Simulation summary

Formula; Symmetry; System; Method; Shear modulus μ [GPa]; Modulus of elasticity in tension [GPa]
Mg1 Nb2 O8 Ti1; P2; nonmagnetic calculation; r²SCAN; 74.4; 196
Ca2FeOsO6; P21/m; -; r2SCAN+U; 85; 220
B3 Be1 Nb1 Zr1; P3m1; -; r²SCAN; 219; 502
Al1 Be1 Y1; P-6m2; -; GGA-PBEsol; 63; 150
Cu1 F5 V1; C2/c; -; r²SCAN; 32; 80
N4 Ta3 W1; P-6m2; -; r²SCAN; 230; 571
NiSiSe; Pca21; -; r2SCAN+rVV10; 83; 205
F1 O4 Tm3; C2/c; -; r²SCAN; 78; 201